monoclinic ZrIr2SSe5 [Cm, #8]; optB86b-vdW; average DOS within approximately ±0.2 eV of the Fermi level 0.475 states/eV per atom
orthorhombic Mg2LaYZn4In2 [C222, #21]; r²SCAN+SOC; average DOS within approximately ±0.4 eV of the Fermi level 0.476 states/eV per atom; energy of mixing ΔE_mix (reference states: MgLaZn2In and MgYZn2In, both in space group I-4m2) 3.220 meV atom⁻¹
tetragonal Ba2ZrGeO6 [P4/mmm, #123]; rigid-ion Morse (force field); isotropic shear modulus μ (Hill approximation) 107.1 GPa; Young's modulus E in the Hill approximation 268.5 GPa; elastic constant C11 316.9 GPa; elastic constant C12 102.1 GPa; elastic constant C13 115.6 GPa; elastic constant C33 339.6 GPa
tetragonal SrCa3Ga2 [P4mm, #99]; PET-MAD-S 1.6 (machine-learned potential); isotropic shear modulus μ (Hill approximation) 17.37 GPa; Young's modulus E in the Hill approximation 42.09 GPa; elastic constant C11 52.22 GPa; elastic constant C12 9.75 GPa; elastic constant C13 17.68 GPa; elastic constant C33 28.92 GPa
trigonal bismuth sulfide chloride (BiSCl) [P3m1, #156]; r²SCAN+D3(BJ); cell parameter a 4.019 Å; length of lattice vector c 6.037 Å; crystal density 5.437 g cm⁻³; average distance from each atom to its closest neighbor 2.784 Å; average distance from Cl to its 3 nearest neighbors 2.919 Å; vs measured: BiSCl (Pnma): density = 6.04 g/cm³ (298 K, X-ray)
tetragonal Y2AsO2 [I4/mmm, #139]; MACE-MPA-0 (machine-learned potential); maximum phonon frequency at Γ (simulation cell) 597.7 cm^-1
LiO [P-62m], +2% uniaxial strain along [1-100]; r2SCAN meta-GGA; average strain perpendicular to the loading direction -0.276 %
alpha-molybdenum diboride [P6/mmm, #191]; DFT-LDA; average DOS within approximately ±0.2 eV of the Fermi level 0.476 states/eV per atom; mean magnitude of the group velocity on the Fermi surface 6.593 10⁵ m/s
orthorhombic titanium orthosilicate (TiSiO4) [Cmmm, #65], at a pressure of 10 GPa; r2SCAN meta-GGA; distance from Si to its farthest first-shell neighbor 1.793 Å; relative volume change -3.405 %
tetragonal RbCdPO4 [I-4, #82]; r²SCAN0; theoretical smallest direct gap 6.220 eV
monoclinic BaSrZnO2Br2 [Cm, #8]; r²SCAN+D4; average high-frequency dielectric constant 3.508; direction-averaged n(0) 1.873
hexagonal Ti3W3Ge2Si [P-62m, #189]; r2SCAN meta-GGA (remark: without LO-TO splitting); highest phonon wavenumber at q = 0 (without LO–TO splitting) 476 cm^-1